Within r²SCAN, VPd7 (I4/mmm) is found to have a lattice parameter a of 3.910 Å, a lattice parameter c of 15.35 Å, a density of 11.26 g/cc, an average nearest-neighbour interatomic distance of 2.697 Å, a shortest V nearest-neighbour distance of 2.674 Å and a maximum distance from V to its first-shell neighbors of 2.765 Å.
Within PET-OMAD-S+D3(BJ) (machine-learned potential), P$_3$Cl$_{14}$Br (I4/m, no. 87) (-1% uniaxial strain along [110]) is found to have an atomic volume of 23.9 Å³/atom.